[HSE06-D3(BJ)//r2SCAN+rVV10 with a ωB97M-V cluster correction] β-Si3N4(0001) with 6.0 NH2 and 6.0 NH per nm², etch step (*N)2(*NH)SiF + HF(g) + H2O(g) → (*N)2SiF2···*NH2 + H2O(g) (HF adding across the Si-N back bond (to *NH), with H2O as the proton's relay; biaxially strained by -4%), 1.38 nm² cell (remark: not checked against measurements; other bonds change too): reaction energy ΔEr (free reactants → free products) = 0.38 eV, final-state energy relative to the separated reactants (products still adsorbed) = 0.00 eV, desorption energy of the gas-phase product = 0.38 eV
[RPBE at r2SCAN's lattice] 4H-SiC (P6₃mc, No. 186), (C(Si)–Sc(Si)) defect complex, 4H polytype, charge -1, C1 symmetry, local vibrational mode: the highest of 5, mostly of atoms other than the defect's C, in a phonon gap (remark: its lab check passed, but had no case like this): ω_harm (96-site cell, 1 k-point) = 717 cm^-1
[PBEsol on HSE06 geometries] ZB InP, (Sn(In)–V(P)) defect complex, charge +1, spin 1/2, about Cs symmetry, nucleus: P with 3 In at 2.57 Å and 1 Sn at 2.61 Å, 4.83 Å from the atom with the most spin (remark: this charge is never the stable one): Voronoi atomic spin population ρ = 0.031 electrons
[HSE06 ΔSCF on r2SCAN+rVV10 geometries] clean (0001)-oriented α-Al₂O₃ surface, surface Al atom (bonded to 3 O, and to O of the adsorbate; 0.3 Å above the adsorbate-free surface's top heavy atom) beside intact adsorbed COS, surface coverage 0.73 nm⁻² (remark: its lab check passed, but had no case like this; its calibration, in a metal, may not carry over): Al 2p3/2 binding energy (referenced to the vacuum level of the adsorbate-free surface, calibrated to one measured line) = 78.85 eV
[HSE06 ΔSCF] HfO2 on Si(001), O atom (bonded to 3 Hf at 2.04 to 2.07 Å; 2.6 Å from the defect's centre; 3.6 Å into the amorphous HfO2 from the interface) at an O vacancy (charge 0; 5.3 Å into the amorphous HfO2 from the interface) in a stack (remark: atoms' shifts narrowly missed their lab check; one small model of the interface): O 1s chemical shift relative to the same atom in the absence of the defect = 0.04 eV
[DD-PBE0 on HSE06 geometries] wurtzite AlN (P63mc), Ru on Al's site, charge +2, spin 1/2, about Cs symmetry, nucleus: Al with 4 N at 1.87 to 1.96 Å, 3.2 Å from the atom with the most spin: ²⁷Al nuclear quadrupole coupling constant (NQCC) = 6.95 MHz, Voronoi atomic spin population ρ = 0.007 electrons
[ωB97X-D3(BJ)] gas-phase proton-transfer reaction SiHCl₂OCH₃ + CH₃OH → SiHCl(OCH₃)₂ + HCl: ΔSr(T = 298 K, P = 1 bar) = -12.2 J/(mol K), ZPE contribution to the enthalpy of reaction = -9.2 kJ mol⁻¹
[spin-polarized r2SCAN+rVV10 on geometries relaxed without spin] short-circuited capacitor of tetragonal P4mm PbTiO₃ (001) between a SrO-terminated SrRuO₃(001) bottom electrode and a Pd(001) top electrode, 17 cation planes thick, ending in TiO2, cubic perovskite SrRuO3 and fcc Pd strained to fit the film, abrupt single-domain model, at the top electrode (remark: the same calculation in r2SCAN+rVV10 missed its lab check; sensitive to spin; a band edge is near the Fermi level in r2SCAN+rVV10, so carriers may spill into the film; carriers spilled into the film in r2SCAN+rVV10, so barriers and fields reflect a pinned band edge, not the interface; includes any change in the interface's bonding): electron barrier with polarization pointing away from the electrode minus that with it pointing toward the electrode = 1.02 eV